DFT results

[r2SCAN meta-GGA] ZrTiSb (I4/mmm): average Bader volume of Zr = 17.4 Å3, average Bader volume of Ti = 14.1 Å3, average Bader volume of Sb = 30.5 Å3
[r2SCAN meta-GGA] orthorhombic LaRh2Bi3 (Pmc21): average Bader volume of La = 21.8 Å3, average Bader volume of Rh = 22.2 Å3, average Bader volume of Bi = 26.6 Å3
[r2SCAN meta-GGA] BaMg2Ag (Cmcm): average Bader volume of Ba = 32.5 Å3, average Bader volume of Mg = 18.7 Å3, average Bader volume of Ag = 48.0 Å3
[r2SCAN meta-GGA] rhombohedral Cs2TiPo3O12 (R-3m): average Bader volume of Cs = 36.3 Å3, average Bader volume of Ti = 6.8 Å3, average Bader volume of Po = 11.9 Å3, average Bader volume of O = 15.1 Å3
[r2SCAN meta-GGA] hexagonal Ti4CuAuN2 (P-6m2): average Bader volume of Ti = 9.6 Å3, average Bader volume of Cu = 19.4 Å3, average Bader volume of Au = 22.8 Å3, average Bader volume of N = 11.2 Å3
[r2SCAN+U] triclinic Ca4NiCo3Si8O24 (P1): average Bader volume of Ca = 11.6 Å3, average Bader volume of Ni = 8.7 Å3, average Bader volume of Co = 9.0 Å3, average Bader volume of Si = 2.8 Å3, average Bader volume of O = 14.1 Å3
[r2SCAN meta-GGA] orthorhombic Y2Ni4Al5 (Fmmm): average Bader volume of Y = 15.7 Å3, average Bader volume of Ni = 23.4 Å3, average Bader volume of Al = 10.7 Å3
[r2SCAN meta-GGA] orthorhombic Ti3NiC (Cmcm): average Bader volume of Ti = 10.6 Å3, average Bader volume of Ni = 20.6 Å3, average Bader volume of C = 13.3 Å3